Interstitial Mo in γ-InSe (R3m) was studied in DD-RSH-CAM (remark: a lower state may be missing; a charge may not be stable; a further charge may be stable; this method missed its lab check), where its maximum stable charge state, q_max equals 3 e.

Within DFT-HSE06, the point defect Mo_i in ferroelectric orthorhombic hafnium oxide (remark: a lower state may be missing; a further charge may be stable; this method missed its lab check) is found to have a maximum stable charge state, q_max of 6 e and a lowest stable charge state q of 0.00 e.

The point defect As_Se in 2H-tungsten diselenide was studied in DFT-HSE06 (remark: not checked against measurements), where its maximum stable charge state, q_max equals 0.00 e and its lowest stable charge state q equals -1 e.

Within DD-RSH-CAM, Sn on Sc's site in cubic Sc2O3 (Ia-3) (on the 8a site with 6 O neighbours at a mean 2.12 Å) (remark: this method missed its lab check) is found to have a maximum stable charge state, q_max of 1 e and a lowest stable charge state q of -1 e.

Within r²SCAN with HSE06 band edges, the point defect Ti_Ca in fluorite calcium fluoride (remark: this method missed its lab check) is found to have a maximum stable charge state, q_max of 2 e.

Within DFT-HSE06, the point defect Ni_Al in ordered In0.75Al0.25As (P-43m) (ordered phase of the alloy) (remark: this method missed its lab check) is found to have a maximum stable charge state, q_max of 0.00 e and a lowest stable charge state q of -1 e.

Within r²SCAN with HSE06 band edges, the point defect Br_N in anosovite-type tantalum(V) nitride (8f site, 3-fold Ta coordination, ⟨d⟩ = 2.01 Å) (remark: a further charge may be stable) is found to have a maximum stable charge state, q_max of 2 e and a lowest stable charge state q of 0.00 e.

The point defect P_i in wurtzite indium nitride was studied in r²SCAN with HSE06 band edges (remark: a lower state may be missing; the guest may have taken a host atom's site; this method missed its lab check), where its maximum stable charge state, q_max equals 5 e.

Within r²SCAN with HSE06 band edges, S on N's site in Si2ON2 (Cmc21) (remark: this method missed its lab check) is found to have a maximum stable charge state, q_max of 1 e and a lowest stable charge state q of -3 e.

The point defect Al_i in cubic yttrium oxide (Ia-3) was studied in DFT-HSE06 (remark: a lower state may be missing; this method missed its lab check), where its maximum stable charge state, q_max equals 3 e.

Within r²SCAN with HSE06 band edges, the point defect Sb_C in 4H-silicon carbide (P63mc) (at the 2b Wyckoff position with 4 Si nearest neighbours, average distance 1.88 Å) (remark: a further charge may be stable; this method missed its lab check) is found to have a maximum stable charge state, q_max of 1 e and a lowest stable charge state q of 0.00 e.

The point defect Sb_Ga in CuAu-I Ga0.5Al0.5As (ordered phase of the alloy) was studied in r²SCAN with HSE06 band edges, where its maximum stable charge state, q_max equals 2 e and its lowest stable charge state q equals 0.00 e.